Calculated properties

anatase (TiO2), vanadium substituting for titanium, charge +2, spin 1/2, about C1 symmetry, nucleus: Ti with 6 O at 1.88 to 2.23 Å, 2.23 Å from the atom with the most spin | DFT-HSE06 (remark: hardly checked against measurements for such a metal; a lower, rearranged state exists) | principal titanium-47 hyperfine parameter closest to zero: 2.00 MHz | principal value of A(⁴⁷Ti) with the second-largest magnitude: 2.02 MHz | ⁴⁷Ti principal hyperfine coupling constant (largest in magnitude): 2.22 MHz | core-polarization contribution to the ⁴⁷Ti isotropic hyperfine coupling: -0.49 MHz